compound; symmetry; case; theory; lowest Γ-point phonon frequency excluding acoustic modes (imaginary reported as negative) [cm⁻¹]
AuAlS₂; No. 194; -; SevenNet-0 (machine-learned potential); 34.10
α-SnO; -; -; rev-vdW-DF2; 111.2
PbZnSe₂; No. 160; -; PET-OMat-S (machine-learned potential); 25.14
Ca₃Ru₂O₇; No. 139; -; SevenNet-0 (machine-learned potential); -145.0
V₂MnCoAs₂; No. 160; -4.5% equibiaxial strain in (112̄0); DFT-PBE; 137.2
Hg₄TeO₇; No. 216; -; SevenNet-l3i5 (machine-learned potential); -48.76
Hg₃S₂Te; No. 156; -; DFT-PBEsol; 16.23
Sr₂TiSnO₆; No. 123; -; rigid-ion Morse (force field); 27.77